DFT results

Within MACE-MPA-0 (machine-learned potential), Co3Pt3Ni in R3m is found to have a min. optical phonon freq. at Γ (imag. as negative) of 39.18 cm⁻¹.
A neutral P vacancy (V_P) (site 1 of 2) in ordered GaP0.5As0.5 in #26 (32-atom supercell, referenced to the pure elements) was studied in PET-OMat-S+D3(BJ) (machine-learned potential), where its E_form equals 3.00 eV.
Within DFT-LDA, CHf3N5Zr3 in #156 is found to have a DOS within ~0.4 eV of EF of 0.282 states/eV per atom.
Within r2SCAN+rVV10, a Fe atom occupying a Ni lattice site (Fe_Ni) (site 1 of 2) in trilayer nickelate La-438 (1/6 substitution) (remark: doubtful: the cells may be in different spin or electronic states, so their differences needn't come from the stated change) is found to have a substitution energy E_sub of -1.32 eV.
Within DFT-LDA, an Ir atom occupying a Ge lattice site (Ir_Ge) in As2Ge2Te5 in #164 (1/8 substitution) (remark: doubtful: it includes the strain energy of another functional's geometry) is found to have a substitution energy E_sub of 1.16 eV.
Within r2SCAN+D4, a 2D sheet of ClCuSeTe in #14 (thickness 1 layer) is found to have a CBM effective mass of 1.45 m0.
Within r²SCAN, a (010)-oriented AsIn3P2 surface in #9 (6.3 Å thick layer) is found to have a γ_surf of 0.69 J m⁻².
Within GGA-PBEsol, Sr2CaIr in Pnma is found to have a heat of formation of -0.17 eV per atom.
Co at a substitutional site (Co_Ir) in fcc iridium (3.7% Co doping) was studied in optB88-vdW (remark: doubtful), where its M_tot per cell equals 0.513 μ_B and its largest local magnetic moment (spin contribution) equals 0.326 μ_B.
Within r²SCAN, a (10-10)-oriented BiCu3Sn2 surface in #194 (3.6 Å thick layer) is found to have a γ_surf of 0.52 J m⁻².
Within HSE, La2YIn3SeS5 in Cm is found to have a calculated Eg of 1.97 eV.
Cl substituting for S (site 3 of 3) in HfZrS3Te in P-3m1 (1 in 18) was studied in HSE06+D3(BJ) (remark: doubtful: it includes the strain energy of another functional's geometry), where its substitution energy E_sub equals 0.15 eV.